Simulation summary

Compound & System & Theory & Remark & Result \\
\hline
amorphous Si$_{40}$O$_{70}$ cell representing SiOₓ at x = 1.75 & one Ar atom, in the ring of 7 Si and 6 O forming one cell's limiting constriction, whose centre lies 2.44 Å from the nearest atom of the undistorted network, shortest contact 2.71 Å for Ar···O & r2SCAN+rVV10 & not checked against measurements; the glass is a bond-switching model & E$_{TS}$ − E$_{gas}$ for permeation (TS: highest point of the easiest path through the glass, gas: free-gas reference state) 0.63 eV; diffusion activation energy E$_D$ (maximum along the most favourable pathway through the glass, measured from the most stable site) 0.89 eV; permeation-barrier zero-point correction ΔE$_{ZPE}$ 0.02 eV \\
amorphous SiO2 & one HF molecule, at one cell's bottleneck, in a ring of 10 Si and 10 O atoms, centred 2.34 Å from the nearest atom of the undisturbed glass, closest contact H to O 1.68 Å & rev-vdW-DF2 on r2SCAN+rVV10 geometries & not checked against measurements; a learned potential made the glass & E$_{TS}$ − E$_{gas}$ for permeation (TS: highest point of the easiest path through the glass, gas: free-gas reference state) 0.11 eV; diffusion activation energy E$_D$ (maximum along the most favourable pathway through the glass, measured from the most stable site) 0.50 eV \\
a-SiBCN (8 at.% H, Si$_{28}$B$_{24}$N$_{54}$C$_8$H$_{10}$ supercell) & one H2O molecule, at the bottleneck of one simulation cell, in a ring of 3 Si, 4 B, 1 C and 6 N atoms, centered 1.63 Å from the nearest atom of the unperturbed glass, shortest contact H–N 1.64 Å & rev-vdW-DF2 on r2SCAN+rVV10 geometries & not checked against measurements; the glass is a bond-switching model; for the intact gas, which may also react with the glass & E$_{TS}$ − E$_{gas}$ for permeation (TS: highest point of the easiest path through the glass, gas: free-gas reference state) 0.99 eV; diffusion activation energy E$_D$ (maximum along the most favourable pathway through the glass, measured from the most stable site) 1.63 eV \\
amorphous hydrogenated silicon carbide (a-SiC:H) containing 42 at.% hydrogen (Si$_{40}$C$_{44}$H$_{60}$ model) & one Kr atom, single-cell bottleneck, center-to-nearest-atom distance 1.53 Å in the pristine glass, closest approach 2.46 Å between Kr and H & rev-vdW-DF2 on r2SCAN+rVV10 geometries & not checked against measurements; the glass is a bond-switching model & E$_{TS}$ − E$_{gas}$ for permeation (TS: highest point of the easiest path through the glass, gas: free-gas reference state) 1.69 eV; diffusion activation energy E$_D$ (maximum along the most favourable pathway through the glass, measured from the most stable site) 1.73 eV \\
Si$_{32}$C$_{16}$O$_{48}$H$_{32}$ supercell representing OSG (SiCOH) with one CH$_2$ bridge per three oxygen bridges & one H2 molecule, in the ring of 7 Si and 7 O forming one cell's limiting constriction, whose centre lies 2.48 Å from the nearest atom of the undistorted network, shortest contact 2.25 Å for H···O & rev-vdW-DF2 on r2SCAN+rVV10 geometries & not checked against measurements; the glass is a bond-switching model & E$_{TS}$ − E$_{gas}$ for permeation (TS: highest point of the easiest path through the glass, gas: free-gas reference state) 0.16 eV; diffusion activation energy E$_D$ (maximum along the most favourable pathway through the glass, measured from the most stable site) 0.29 eV \\
hydrogenated amorphous carbon with 36 atomic percent hydrogen (simulated as C$_{96}$H$_{54}$) & one CO molecule, bottleneck of one supercell, 21-atom C ring, centered 1.32 Å from the nearest atom of the pristine host, shortest guest–host distance 2.03 Å for O···H & rev-vdW-DF2 on r2SCAN+rVV10 geometries & not checked against measurements; the glass is a bond-switching model; for the intact gas, which may also react with the glass & E$_{TS}$ − E$_{gas}$ for permeation (TS: highest point of the easiest path through the glass, gas: free-gas reference state) 1.27 eV; diffusion activation energy E$_D$ (maximum along the most favourable pathway through the glass, measured from the most stable site) 1.65 eV \\
amorphous-phase Si$_3$N$_4$ & one Ar atom, in the ring of 7 Si and 7 N forming one cell's limiting constriction, whose centre lies 1.15 Å from the nearest atom of the undistorted network, shortest contact 2.51 Å for Ar···N & r2SCAN on r2SCAN+rVV10 geometries & not checked against measurements; a learned potential made the glass; bonds of the glass change; a lower path may be missing & E$_{TS}$ − E$_{gas}$ for permeation (TS: highest point of the easiest path through the glass, gas: free-gas reference state) 7.55 eV; diffusion activation energy E$_D$ (maximum along the most favourable pathway through the glass, measured from the most stable site) 6.10 eV \\
amorphous carbon-doped silicon oxide (SiCOH) with a methyl/Si molar ratio of unity (represented by Si$_{22}$C$_{22}$O$_{33}$H$_{66}$) & one H2 molecule, one amorphous cell, at the diffusion path's bottleneck, nearest atom 2.13 Å from its center in the gas-free matrix, minimum penetrant–matrix distance H–H 2.26 Å & rev-vdW-DF2 on r2SCAN+rVV10 geometries & not checked against measurements; the glass is a bond-switching model & E$_{TS}$ − E$_{gas}$ for permeation (TS: highest point of the easiest path through the glass, gas: free-gas reference state) 0.13 eV; diffusion activation energy E$_D$ (maximum along the most favourable pathway through the glass, measured from the most stable site) 0.26 eV \\
low-k organosilicate glass (SiCOH) with a 1:3 CH3:Si ratio (Si$_{30}$C$_{10}$O$_{55}$H$_{30}$ supercell) & one Ne atom & rev-vdW-DF2 on r2SCAN+rVV10 geometries & not checked against measurements; the glass is a bond-switching model & median of E$_{TS}$ − E$_{gas}$ for permeation over 5 cells (TS: highest point of the easiest path through the glass, gas: free-gas reference state) 0.21 eV; energy barrier for diffusion along the easiest path through the glass (highest point minus lowest-energy site, median of 5 supercells) 0.31 eV \\
B/P co-doped amorphous silica (3 B and 2 P per 14 Si, Si$_{28}$B$_6$P$_4$O$_{75}$ supercell) & one N2 molecule & r2SCAN+rVV10 & not checked against measurements; the glass is a bond-switching model & median of E$_{TS}$ − E$_{gas}$ for permeation over 5 cells (TS: highest point of the easiest path through the glass, gas: free-gas reference state) 0.92 eV; gas permeation activation barrier with zero-point vibrational energy (free gas to the highest point on the easiest path through the amorphous matrix, median for 5 cells) 0.98 eV; energy barrier for diffusion along the easiest path through the glass (highest point minus lowest-energy site, median of 5 supercells) 1.19 eV; median ZPE-corrected diffusion barrier over 5 cells, from the most stable site to the highest point of the easiest path through the amorphous network 1.21 eV \\
H-free amorphous silicon oxycarbide with 9 at.% C (Si$_{42}$C$_{10}$O$_{64}$ model) & one triplet O2 molecule & r2SCAN+rVV10 & not checked against measurements; the glass is a bond-switching model; the search can miss sites where the gas takes an electron or reacts; in some cells the barrier is only a lower bound for its path & median of E$_{TS}$ − E$_{gas}$ for permeation over 5 cells (TS: highest point of the easiest path through the glass, gas: free-gas reference state) 0.31 eV; gas permeation activation barrier with zero-point vibrational energy (free gas to the highest point on the easiest path through the amorphous matrix, median for 5 cells) 0.35 eV; energy barrier for diffusion along the easiest path through the glass (highest point minus lowest-energy site, median of 5 supercells) 0.63 eV; median ZPE-corrected diffusion barrier over 5 cells, from the most stable site to the highest point of the easiest path through the amorphous network 0.66 eV \\
amorphous Si2N2O & one H2O molecule, at one cell's bottleneck, in a ring of 7 Si, 5 N and 2 O atoms, centred 1.89 Å from the nearest atom of the undisturbed glass, closest contact H to O 1.29 Å & r2SCAN on r2SCAN+rVV10 geometries & not checked against measurements; a learned potential made the glass; for the intact gas, which may also react with the glass & E$_{TS}$ − E$_{gas}$ for permeation (TS: highest point of the easiest path through the glass, gas: free-gas reference state) 3.03 eV; diffusion activation energy E$_D$ (maximum along the most favourable pathway through the glass, measured from the most stable site) 3.53 eV \\
porous methylated silica glass (SiCOH) containing two CH3 groups per three Si (modeled by Si$_{27}$C$_{18}$O$_{45}$H$_{54}$) & one Xe atom, single-cell bottleneck, center-to-nearest-atom distance 2.54 Å in the pristine glass, closest approach 2.84 Å between Xe and H & PBE0-D3(BJ) on r2SCAN+rVV10 geometries & not checked against measurements; the glass is a bond-switching model & E$_{TS}$ − E$_{gas}$ for permeation (TS: highest point of the easiest path through the glass, gas: free-gas reference state) -0.13 eV; diffusion activation energy E$_D$ (maximum along the most favourable pathway through the glass, measured from the most stable site) 0.21 eV \\
a-Si:H with C_H = 10 at.% (simulation cell: H$_{12}$Si$_{108}$) & one H2 molecule, diffusion bottleneck of a single cell, 7-atom Si ring, center 1.97 Å from the nearest atom of the guest-free host, shortest contact d(H–Si) = 1.94 Å & rev-vdW-DF2 on r2SCAN+rVV10 geometries & not checked against measurements; a learned potential made the glass; for the intact gas, which may also react with the glass & E$_{TS}$ − E$_{gas}$ for permeation (TS: highest point of the easiest path through the glass, gas: free-gas reference state) 1.54 eV; diffusion activation energy E$_D$ (maximum along the most favourable pathway through the glass, measured from the most stable site) 1.61 eV \\
amorphous SiCN:H with a hydrogen content of 39 at.% (simulation cell Si$_{36}$N$_{22}$C$_{28}$H$_{54}$) & one Xe atom, at the diffusion bottleneck of one supercell, ring containing 13 Si, 10 C and 3 N, centred 1.63 Å from the nearest atom of the undistorted network, closest approach Xe···H 2.60 Å & rev-vdW-DF2 on r2SCAN+rVV10 geometries & not checked against measurements; the glass is a bond-switching model & E$_{TS}$ − E$_{gas}$ for permeation (TS: highest point of the easiest path through the glass, gas: free-gas reference state) 1.55 eV; diffusion activation energy E$_D$ (maximum along the most favourable pathway through the glass, measured from the most stable site) 1.73 eV \\
fluorosilicate glass (SiOF) with 7% F (modelled as Si36F8O68) & one Ar atom, at one cell's bottleneck, in a ring of 11 Si and 11 O atoms, centred 2.1 Å from the nearest atom of the undisturbed glass, closest contact Ar to O 2.78 Å & rev-vdW-DF2 on r2SCAN+rVV10 geometries & not checked against measurements; the glass is a bond-switching model & E$_{TS}$ − E$_{gas}$ for permeation (TS: highest point of the easiest path through the glass, gas: free-gas reference state) 0.74 eV; diffusion activation energy E$_D$ (maximum along the most favourable pathway through the glass, measured from the most stable site) 0.96 eV \\